DFT results

Q: What does DFT-PBEsol give for a (0001) slab of Ti3Hf (t ≈ 9 Å, outermost Hf atoms replaced with Al)?
A: The ⟨d_NN⟩ is 2.736 Å, the thickness excluding van der Waals radii is 7.051 Å and the first-neighbor distance from a substitutional site to the film's host atoms is 2.861 Å.

Task: estimate the revPBE result for Si2CGe (11-20) (R3m, No. 160) (6.9 Å thick).
Answer: E_vac − E_F 4.28 eV